## tantalum mononitride (TaN) (P6̄2m, #189), B interstitial (Bᵢ), B_N plus the kicked-out N atom, p_B₂H₆ = p_H₂ = 1 bar, competing compounds not considered
r2SCAN results
remark: not checked against measurements
log₁₀ c_eq (dissolved B atoms per host atom, T = 100 °C): -39.7
log₁₀ c_eq (dissolved B atoms per host atom, T = 400 °C): -19.6
log₁₀ c_eq (dissolved B atoms per host atom, T = 800 °C): -10.1

## ZrC (Fm-3m), interstitial B, under 1 bar each of B2H6 and H2, if no compound forms
RPBE on rescaled r²SCAN geometries results
remark: not checked against measurements
log₁₀ c_eq (dissolved B atoms per host atom, T = 100 °C): -26.2
log₁₀ c_eq (dissolved B atoms per host atom, T = 400 °C): -12.0
log₁₀ c_eq (dissolved B atoms per host atom, T = 800 °C): -5.4

## tantalum metal (Ta) (Im3̄m, #229), bound vacancy–boron pair, exposed to B₂H₆ and H₂ at 1 bar each, equilibrium vacancy population, compound formation suppressed
r2SCAN results
remark: not checked against measurements; beyond the dilute limit, so only a formal value
log₁₀ c_eq (dissolved B atoms per host atom, T = 800 °C): -0.9

## W (Pm-3n), B trapped at a vacancy, the lowest of the inequivalent W sites, vacancies in equilibrium, under 1 bar each of B2H6 and H2, if no compound forms
r2SCAN results
remark: not checked against measurements
log₁₀ c_eq (dissolved B atoms per host atom, T = 100 °C): -26.4
log₁₀ c_eq (dissolved B atoms per host atom, T = 400 °C): -11.9
log₁₀ c_eq (dissolved B atoms per host atom, T = 800 °C): -5.0